Computed values

Compound  Symmetry  Case  Theory  Remark  Result
chalcopyrite ZnSnP2  I-42d  +1.6% biaxial strain in the (100) plane  DFT-PBEsol  without LO-TO splitting  highest-frequency Γ mode without LO–TO splitting 342 cm-1
In3GaTe2Se2  R3m  +0.75% shear deformation between [1-100] and [11-20]  r2SCAN+D3(BJ)  -  energy relative to the unstrained structure 0.126 meV per atom; shear stress 0.171 GPa